DFT results

C6H4Cl2MnN2 (No. 14) was studied in r2SCAN+rVV10 shifted to the HSE06 gap, where its refractive index at 589 nm (nearly perpendicular to the bc plane) equals 1.57, its refractive index at 589 nm (at 8° from c) equals 1.74 and its refractive index at 589 nm (along b) equals 1.92. La2BiAs (No. 194) was studied in r2SCAN+rVV10, where its formation energy equals -1.5 eV per atom. Cu3GeSe2S2 (No. 5) was studied in r2SCAN meta-GGA, where its mean Bader charge (Cu) equals 0.53 e, its mean Bader charge (Ge) equals 1.13 e, its mean Bader charge (Se) equals -0.58 e and its mean Bader charge (S) equals -0.78 e. TlMgTiCl6 (No. 9) was studied in r2SCAN+U+rVV10, where its hole mass (along b) equals 6.2 m_e and its hole mass (at 16° from a) equals 16 m_e. Within r2SCAN+U, GaCrIrO6 (P42nm) is found to have an electrons per atom (filled shells, Ga 4s) of 0.5, a band centre from the valence band top (filled shells, Ga 4s) of -6.65 eV, an electrons per atom (filled shells, Ga 4p) of 0.7, a band centre from the valence band top (filled shells, Ga 4p) of -5.09 eV, an electrons per atom (filled shells, Cr 3d) of 4.0 and a band centre from the valence band top (filled shells, Cr 3d) of -2.80 eV. Within HSE06 hybrid DFT, GaTa4Te6Se2 (No. 44) is found to have a calculated band gap of 0.6 eV. Within r2SCAN+rVV10, Na2MgZr2Se6 (No. 12) is found to have a field gradient Vzz (Na) of -0.197 ×10²¹ V/m², a field gradient's asymmetry (Na) of 0.42, a quadrupole coupling size (Na) of 0.495 MHz, a highest NQR line (Na) of 0.255 MHz, a field gradient Vzz (Mg) of -0.30 ×10²¹ V/m² and a field gradient's asymmetry (Mg) of 0.38. hureaulite (Mn5(HPO4)2(PO4)2·4H2O) was studied in r2SCAN+U, where its bulk modulus equals 82 GPa. La2Sc2Ge2O (No. 139) was studied in r2SCAN meta-GGA, where its field gradient Vzz (O) equals 1.45 ×10²¹ V/m², its field gradient's asymmetry (O) equals 0.00, its quadrupole coupling size (O) equals 0.896 MHz and its highest NQR line (O) equals 0.269 MHz. La6P5F (No. 12) was studied in r2SCAN+rVV10, where its permittivity at 633 nm (ε1) equals 8.3 and its permittivity at 633 nm (ε2) equals 4.8. FeCoP6 (No. 12) was studied in r2SCAN meta-GGA, where its field gradient Vzz (Fe) equals 7.00 ×10²¹ V/m², its field gradient's asymmetry (Fe) equals 0.31, its field gradient Vzz (Co) equals -1.06 ×10²¹ V/m², its field gradient's asymmetry (Co) equals 0.43, its quadrupole coupling size (Co) equals 10.8 MHz and its highest NQR line (Co) equals 2.26 MHz. Co3VSe4 (No. 160) was studied in r2SCAN shifted to the HSE06 gap, where its refractive index at long wavelengths equals 3.19, its electronic permittivity equals 10.2, its refractive index at 589 nm equals 3.78, its birefringence at long wavelengths equals 0.323, its birefringence at 589 nm equals 0.461 and its onset of direct absorption at 1 per μm equals 1.73 eV. WNi3Rh2 (No. 65) was studied in r2SCAN meta-GGA, where its magnetic moment equals 0.1 μB per atom. Sc5Ag4Si6 (No. 71) was studied in r2SCAN meta-GGA, where its calculated band gap equals 0.0 eV. Within r2SCAN meta-GGA, BaMg9Ga2 (No. 141) is found to have a resistivity times mean free path along worst axis of 30.7 ×10⁻¹⁶ Ω m². Within r2SCAN shifted to the HSE06 gap, CeSbO4Cl (No. 12) is found to have an onset of direct absorption at 1 per μm of 2.90 eV, a calculated onset above band gap of 0.02 eV, an onset of direct absorption at 10 per μm of 2.98 eV, a direct absorption at 589 nm of 0.00 per μm and an efficiency of an ideal solar cell 0.5 μm thick by direct absorption of 5.8 %. Within r2SCAN meta-GGA, La3Mg2Sb3O14 (R-3m) is found to have an electron effective mass of 0.44 electron masses. Mo3PtGaN (P213) was studied in r2SCAN meta-GGA, where its states at the Fermi level per eV per atom of its element (Mo 4d) equals 0.93, its states at the Fermi level per eV per atom of its element (Pt 5d) equals 0.29, its states at the Fermi level per eV per atom of its element (Ga 4s) equals 0.023, its states at the Fermi level per eV per atom of its element (Ga 4p) equals 0.13 and its states at the Fermi level per eV per atom of its element (N 2p) equals 0.096. Within r2SCAN+rVV10, Cs2CdCl3F (No. 71) is found to have an electron mass (along b) of 0.42 m_e, an electron mass (along c) of 0.55 m_e and an electron mass (along a) of 0.56 m_e. Within r2SCAN meta-GGA, Sc7Sn3C2 (No. 65) is found to have a field gradient Vzz (C) of -0.46 ×10²¹ V/m² and a field gradient's asymmetry (C) of 0.43. La6CoNiAg2 (R-3) was studied in r2SCAN meta-GGA, where its states at the Fermi level per eV per atom of its element (La 5d) equals 1.22, its states at the Fermi level per eV per atom of its element (La 4f) equals 0.12, its states at the Fermi level per eV per atom of its element (Co 3d) equals 0.38, its states at the Fermi level per eV per atom of its element (Ni 3d) equals 0.31 and its states at the Fermi level per eV per atom of its element (Ag 4d) equals 0.046. ThFe4Al8 (No. 139) was studied in r2SCAN meta-GGA, where its states at the Fermi level per eV per atom of its element (Th 6d) equals 0.33, its states at the Fermi level per eV per atom of its element (Th 5f) equals 0.27, its states at the Fermi level per eV per atom of its element (Fe 3d) equals 0.76 and its states at the Fermi level per eV per atom of its element (Al 3p) equals 0.25. Within r2SCAN meta-GGA, Ca6MgNi (No. 166) is found to have a mean Bader basin volume (Ca) of 26.8 Å³, a mean Bader basin volume (Mg) of 77.5 Å³ and a mean Bader basin volume (Ni) of 55.8 Å³. YSc2HfRh4 (No. 166) was studied in r2SCAN meta-GGA, where its permittivity at 633 nm (ε1) equals -2.8 and its permittivity at 633 nm (ε2) equals 12.